Computed values

Task: estimate the r2SCAN meta-GGA result for Si incorporated on the P sublattice in ScBaP2O8 [#164] (1-in-6 replacement).
Answer: cell length a 5.300 Å, lattice parameter c 7.419 Å, doped-site bond distance d_avg, averaged over the 4 nearest neighbours 1.615 Å and change in cell volume per atom 0.766 %

Task: estimate the r2SCAN meta-GGA result for the (11-20) surface plane of Cu3Ir [#166] (film thickness 3.9 Å).
Answer: surface formation energy 2.18 J m-2

Q: What does r2SCAN+rVV10 give for the (110) surface plane of Ag3Y2Ba [#123] (film thickness 7.9 Å)?
A: The work function is 2.90 eV.

Task: estimate the DD-r2SCANH result for CsYLuBr7 [Amm2].
Answer: theoretical bandgap 5.35 eV

Task: estimate the DFT (PBEsol) result for the (110) surface of Y3Co2Ni [P4/mmm] (4.7 Å film) (remark: doubtful).
Answer: DOS near EF (about ±0.2 eV) 1.047 states/eV per atom

Task: estimate the rev-vdW-DF2 result for Fe4Sc2SiGeC2 [#38] (remark: doubtful: it includes the strain energy of another functional's geometry).
Answer: ΔEf -0.49 eV per atom

Q: What does rVV10 give for Al substituting for Se (site 2 of 2) in SeO2 [Pmc21] (1 in 8)?
A: The theoretical largest Eg near the Fermi energy is 1.716 eV and the theoretical energy gap between occupied and unoccupied states is 1.135 eV.

Task: estimate the r2SCAN meta-GGA result for the (110) surface plane of Al5Cu2Ni2Co [#99] (film thickness 4.1 Å).
Answer: DOS near EF (about ±0.2 eV) 0.420 states/eV per atom, spin polarisation near the Fermi level -3.27 % and largest single-site spin moment (m_max) 1.319 μB

Q: What does r2SCAN meta-GGA give for Ru substituting for Co (4-fold site) in Co5B2P [Fmmm] (1 in 20)?
A: The DOS near EF (about ±0.4 eV) is 0.580 states/eV per atom, the spin polarisation near the Fermi level is -35.15 %, the cell spin magnetic moment is 20.36 μB and the largest single-site spin moment (m_max) is 1.329 μB.

Q: What does mBJ give for BaZrSn2O7 [C2]?
A: The hole effective mass (harmonic mean over directions) is 2.371 m_e.

Task: estimate the HSE06 hybrid DFT result for In substituting for Si (4-fold site) in Zr2NiSi2 [C2/m] (1 in 12) (remark: doubtful: the average over energy may be far from the value at the Fermi level itself, and can even change the other way).
Answer: DOS near EF (about ±0.4 eV) 0.371 states/eV per atom

Q: What does r2SCAN meta-GGA give for Cd substituting for In (site 2 of 4) in In4AlAsSb4 [P1] (1 in 12) (remark: doubtful)?
A: The ΔE_sub is 0.61 eV.

Q: What does DFT (PBEsol) give for Ni4Ba12SiO15 [#5] (remark: doubtful)?
A: The theoretical largest Eg near the Fermi energy is 0.297 eV.

Q: What does HSE06 hybrid DFT give for the (100) surface plane of W2VGeSi5 [#42] (film thickness 6.8 Å)?
A: The magnetization M is 0.24 μB per atom.

Task: estimate the HSE06 hybrid DFT result for a neutral Pt interstitial in Ti3Pt4Si4 [C2/m] (33-atom cell).
Answer: DOS near EF (about ±0.4 eV) 0.351 states/eV per atom

Task: estimate the DFT (PBEsol) result for HgZnMg2Se2Te2 [#38].
Answer: atomic volume 28.9 Å^3/atom

Task: estimate the r2SCAN meta-GGA result for the (100) surface of Sc4CNO2 [I4/mmm] (6.7 Å film).
Answer: mean nearest-neighbour (NN) spacing 2.206 Å, z_max − z_min of the slab's atomic positions 4.612 Å and smallest interatomic separation 2.176 Å

Task: estimate the PBEsol+D3(BJ) result for Se substituting for As in K2SiAs2 [Ibam] (1 in 12).
Answer: cell spin magnetic moment 1 μB and largest single-site spin moment (m_max) 0.306 μB

Task: estimate the HISS result for N incorporated on the O sublattice (site 1 of 4) in Nb3HfO8 [#166] (12.5% N substitution).
Answer: DOS near EF (about ±0.4 eV) 0.630 states/eV per atom

Q: What does r2SCAN meta-GGA give for As substituting for Si (site 2 of 3) in Sr2Pd3ZnSi4 [P-4m2] (5% As)?
A: The DOS near EF (about ±0.4 eV) is 0.384 states/eV per atom.

Task: estimate the DFT (PBEsol) result for Mo6Nb5Ta [#71] (remark: without LO-TO splitting).
Answer: ω_max(Γ) 256 cm^-1

Q: What does DFT (PBEsol) give for Pt substituting for Cu in stannite Cu2ZnGeSe4 [I-42m] (1 in 8)?
A: The ΔE_sub is 1.13 eV.

Q: What does DFT (PBEsol) give for the (010) surface plane of ZnCu2SiSSe3 [#8] (film thickness 7.7 Å)?
A: The surface formation energy is 0.56 J m-2.

Task: estimate the HSE06 hybrid DFT result for the (010) surface of Mn2Co3Si [Cmmm] (11.9 Å film).
Answer: magnetization M 1.75 μB per atom